Calculated properties

Task: estimate the DFT (PBEsol) result for a neutral Si vacancy defect (Vac<sub>Si</sub>) (site 1 of 5) in SnSi<sub>5</sub>CGe<sub>5</sub> in Pmm2 (48-atom cell).
Answer: near-Fermi-level density of states (DOS, window half-width ≈ 0.4 eV) 0.221 states/eV per atom

Task: estimate the hybrid DFT (HSE06) result for a neutral B interstitial defect (B<sub>i</sub>) in In<sub>3</sub>Sn in P4/mmm (32-atom cell).
Answer: near-Fermi-level density of states (DOS, window half-width ≈ 0.4 eV) 0.414 states/eV per atom